orthorhombic Bi1 Sc4 Se3 (Pmmm) by PBEsol -> magnetic moment 0.00 Bohr magnetons per atom
α-TeO₂ (P4₁2₁2) by r2SCAN -> magnetic moment 0.00 Bohr magnetons per atom
orthorhombic ordered K₁.₅Na₀.₅Se (Ibam) by r2SCAN+rVV10 -> magnetic moment 0.00 Bohr magnetons per atom
hexagonal Ni3 Pr7 (P6₃mc) by BEEF-vdW (remark: 4f moments left out) -> magnetic moment 0.00 Bohr magnetons per atom
CaEu4O5 (I4/m) by r2SCAN -> magnetic moment 2.80 Bohr magnetons per atom
orthorhombic B4 Mo2 Nb1 V1 (Amm2) by r2SCAN -> magnetic moment 0.00 Bohr magnetons per atom
orthorhombic Cd1 Ga1 P1 S1 (Pca2₁) by r2SCAN -> magnetic moment 0.00 Bohr magnetons per atom
tetragonal Cu1 Gd2 O4 (I4/mmm) by r2SCAN -> magnetic moment 0.00 Bohr magnetons per atom
cubic N32 Nb31 Ti1 (Pm3̄m) by r2SCAN -> magnetic moment 0.00 Bohr magnetons per atom
hexagonal Ca1 In2 P2 (P6₃/mmc) by r2SCAN+rVV10 -> magnetic moment 0.00 Bohr magnetons per atom
tetragonal Ga3 Pt1 Sm1 (I4̄m2) by r2SCAN (remark: 4f moments left out) -> magnetic moment 0.00 Bohr magnetons per atom
orthorhombic Ge1 Pd1 Sb1 (Pbca) by r2SCAN -> magnetic moment 0.00 Bohr magnetons per atom
orthorhombic Mg4 Pd1 Y1 (Pmma) by r2SCAN -> magnetic moment 0.00 Bohr magnetons per atom
monoclinic Cu6 Li1 Zn3 (P2₁/m) by r2SCAN -> magnetic moment 0.00 Bohr magnetons per atom
triclinic Ca7 Ir16 Mg1 O48 (P1̄) by r2SCAN -> magnetic moment 0.00 Bohr magnetons per atom
triclinic Ca1 Mg7 O16 V8 (P1̄) by HSE06 -> magnetic moment 0.00 Bohr magnetons per atom
orthorhombic In1 Ni2 Tm2 (Cmmm) by r2SCAN (remark: 4f moments left out) -> magnetic moment 0.00 Bohr magnetons per atom
monoclinic Cu2 La5 (C2/c) by r2SCAN -> magnetic moment 0.00 Bohr magnetons per atom
monoclinic Ba1 Pd2 S4 (P2₁/m) by r2SCAN+rVV10 -> magnetic moment 0.00 Bohr magnetons per atom
SmGa2 (P6/mmm) by r2SCAN (remark: 4f moments left out) -> magnetic moment 0.00 Bohr magnetons per atom
Sr2NdMn2O7 (I4/mmm) by r2SCAN (remark: 4f moments left out; the magnetic order is undecided) -> magnetic moment 0.58 Bohr magnetons per atom
triclinic Li2 O13 Si5 V2 (P1̄) by r2SCAN -> magnetic moment 0.00 Bohr magnetons per atom
Ti6ZnGa (P-6m2) by r2SCAN -> magnetic moment 0.01 Bohr magnetons per atom
tetragonal Al2 Cu1 Li1 Te4 (I4̄) by r2SCAN -> magnetic moment 0.00 Bohr magnetons per atom